Simulation summary

HfZrTiTe₆ (Cm, no. 8) by r²SCAN+D3(BJ) => mean distance from the Te site to its 3 nearest neighbours 2.850 Å